Simulation summary

r2SCAN+U run on BaLaYMnO₆ (Cmcm, orthorhombic) finished: net moment = 0.00 μB/atom
r2SCAN+rVV10 run on YScHfSe₅ (P2₁/c, monoclinic) finished: net moment = 0.00 μB/atom
r2SCAN+rVV10 run on Ag₂ZnSnS₃ (P1, triclinic) finished: volume = 21.3 Å³/atom
hybrid DFT (HSE06) run on MgCO₃·5H₂O (P1̄, triclinic) finished: theoretical band gap = 6.62 eV
hybrid DFT (HSE06) run on Na₂HgTe₂ (I4̄2d, tetragonal) finished: theoretical band gap = 1.49 eV
r2SCAN+U run on FePtInO₅ (Cm, monoclinic) finished: volume = 11.2 Å³/atom
r2SCAN+U+rVV10 run on Ti₂SnO₄ (P4̄, tetragonal) (remark: the magnetic order is undecided) finished: largest atomic moment = 0.63 μB, magnetisation = 0.02 T, size of the spin polarisation at Fermi level = 12 %, lead of parallel spins over the best other order = -4 meV per magnetic atom
DFT (r2SCAN) run on NbMoC₂ (R3̄m, rhombohedral) finished: volume = 10.7 Å³/atom